Calculated properties

Formula  Space group  System  Method  Remark  Isotropic ²⁹Si hyperfine coupling a [MHz]  Axial ²⁹Si hyperfine coupling b (A∥ = a + 2b) [MHz]
alpha-quartz SiO2  P3221  Mg on Si's site next to interstitial K, charge 0, spin 1/2, about C1 symmetry, nucleus: Si with 4 O at 1.59 to 1.66 Å, 3.65 Å from the atom with the most spin  DD-PBE0 on HSE06 geometries  HSE06, which gave the structure, may spread the hole too far; the isotropic part lacks core polarization  4.58  -1.82
diamond cubic Si  -  Bi-Se pair (BiSi–SeSi), charge 0, spin 1/2, about C3v symmetry, nucleus: Si with 4 Si at 2.36 Å, 3.66 Å from the atom with the most spin, mean of 6 alike  DD-PBE0 on HSE06 geometries  probably depends on the cell's size; the isotropic part lacks core polarization  -13.8  -0.65
4H-SiC  -  C-F pair (CSi–FC), 4H polytype, charge +2, spin 1/2, on the hexagonal site of Si and the quasi-cubic site of C, about Cs symmetry, nucleus: Si with 4 C at 1.88 to 1.93 Å, 3.03 Å from the atom with the most spin, mean of 2 alike  PBEsol on HSE06 geometries  the isotropic part lacks core polarization  -31.7  -1.46